formula, symmetry, system, functional, remark, work function [eV]
Pt3Ni, Pmmm, "(110) surface, 4.4 Å film", DFT (PBEsol), -, 5.63
intermetallic MgScCu2, P6_3/mmc, "(10-10)-oriented surface, 11.4 Å slab", HSE06 hybrid DFT, -, 3.64
intermetallic Hf2Ni2Zn3, C2/m, "(100)-oriented surface, 4.1 Å slab", optPBE-vdW, -, 3.89
WSnS2Se2, Cm, "sheet, 1 layer", r2SCAN+SOC, doubtful, 5.82